DFT results

| compound | symmetry | functional | states at the Fermi level [per eV per atom] |
|---|---|---|---|
| SrZn2Al | Pnma | r²SCAN | 0.38 |
| Zn7Zr2 | R-3m, no. 166 | r²SCAN | 0.49 |
| TiV4Mn5 | P4/mmm | r²SCAN | 0.47 |
| Sn3AgBa2 | Fmmm, no. 69 | r²SCAN | 0.23 |
| YRuSn3 | I4mm | r²SCAN | 0.37 |
| MoNbZr | I4mm, no. 107 | r²SCAN | 1.18 |
| Ni2Al2Si | P-3m1 | r²SCAN | 0.24 |
| Au7Ca3Si4 | C2/m, no. 12 | r²SCAN | 0.31 |
| BaMg3In2 | C2/m | r²SCAN | 0.48 |
| Cr3RuN | Pm-3m | r²SCAN | 0.93 |
| Al3Pd2CoHf3 | P-62m, no. 189 | r²SCAN | 0.65 |
| CaY3In2 | Pmma | r²SCAN | 0.45 |
| Sc4Ru3Rh | I4/mmm | r²SCAN | 0.54 |
| SnNiLa | Pnma, no. 62 | r²SCAN | 0.68 |
| Ir2NiV | P4/mmm, no. 123 | r²SCAN | 0.87 |
| Ga3Ge | P63/mmc, no. 194 | r²SCAN | 0.40 |
| Mn7C3 | Pnma | r²SCAN | 0.51 |
| Cu2Ni9Co | P4/mmm, no. 123 | r²SCAN | 0.87 |
| PtPdBa3 | C2/m, no. 12 | r²SCAN | 0.48 |
| V4NbN2 | C2/m, no. 12 | r²SCAN | 0.69 |
| Rh3Zr2Y | P4/mmm, no. 123 | r²SCAN | 0.77 |
| IrZrSi | Pnma, no. 62 | r²SCAN | 0.56 |
| WTi5C5 | C2/m, no. 12 | r²SCAN | 0.40 |
| La5PtAu2 | Pbam | r²SCAN | 1.17 |